First-principles data

* Pt5Ag6 [C2/m, No. 12], (80-1) facet: r²SCAN adsorption energy of OH by r2SCAN 0.22 eV, adsorption energy of OOH by r2SCAN 3.75 eV, adsorption energy of OH less that of OOH by r2SCAN -3.526 eV